Simulation summary

Within DSH, Li2ZnBr4 [P-42m] is found to have a theoretical band gap of 6.78 eV.
TlSe-type In0.5Ga0.5Te [I4/mcm] was studied in HISS+SOC, where its theoretical band gap equals 0.28 eV.
Within TM, MgPb4S4Se [C2/m] is found to have a theoretical band gap of 0.67 eV.
LuMoO4Cl [P-1] (-1% biaxial strain in the (001) plane) was studied in DFT-r2SCAN, where its theoretical band gap equals 3.32 eV.
Within DFT-PBEsol, Zr2Ti2AsSb [I4mm] is found to have a theoretical band gap of 0.00 eV.
Experiment gives TiO2 (TiO2 (B), C2/m) a band gap of 3.0 eV (n-type). TiO2(B) [C2/m] (+1.5% shear strain between [001] and [010]) was studied in DFT (LDA), where its theoretical band gap equals 2.78 eV.
In3Ga3P4As2 [P3m1] was studied in r²SCAN0, where its theoretical band gap equals 1.87 eV.
Within DD-r²SCANH, NaAg2ScCl6 [R-3] (-1% uniaxial strain along [1-100]) is found to have a theoretical band gap of 5.99 eV.